First-principles data

SevenNet-l3i5 (machine-learned potential) run on ordered SrMn2Si0.5Ge1.5 (#38) (remark: doubtful: it relaxed to a cell whose proportions differ from the given one's by over 8%) finished: S-wave velocity of the polycrystalline material = 2.500 km s⁻¹, θ_D from the mean sound velocity = 309.6 K